Calculated properties

[transition-state theory on HSE06-D3(BJ)//r²SCAN+rVV10] amorphous SiO2 with 4.1 OH per nm², reaction O-[C3H9Si]* + MoOCl4 → O-MoOCl3* + [C3H9Si]Cl at a full inhibitor layer of (dimethylamino)trimethylsilane (bound by SiMe3(NMe2) + H* → SiC3H9* + C2H7N; 2.8 per nm²), less one molecule per cell,, 1.45 nm² cell, gas at 10 Pa (remark: not checked against measurements; from a constrained structure, not a true saddle; one patch of a glass that a learned potential made; the slab has a lower form; with estimated vibrations): decadic logarithm of the rate coefficient in s⁻¹ for reaction out of the adsorbed state at 400 °C = -3.2